First-principles data

According to r2SCAN+rVV10, an In atom occupying a Pb lattice site in CaPbF6 (calcium hexafluoroplumbate(IV)) (No. 225) (on 1 of 4 sublattice sites) has a net spin magnetic moment per cell of 1 μ_B and a largest on-site spin moment of 0.149 μ_B. At the BEEF-vdW level, Bi substituting for Po in Cs2PoI6 (Fm-3m) (1 in 4) (remark: doubtful: the moment doesn't fit the electron count, so bands are partly filled on this k-mesh) shows a net spin magnetic moment per cell of 0.690 μ_B and a largest on-site spin moment of 0.048 μ_B. According to DFT-HSE06, a Si atom occupying an Al lattice site (site 4 of 4) in Ga4Al4P7As (No. 160) (on 1 of 12 sublattice sites) (remark: doubtful) has a net spin magnetic moment per cell of 0.500 μ_B and a largest on-site spin moment of 0.029 μ_B. According to LAK, a neutral Sc vacancy in ScInGaN3 (C2/m) (24-atom cell) has a net spin magnetic moment per cell of 3 μ_B and a largest on-site spin moment of 0.502 μ_B.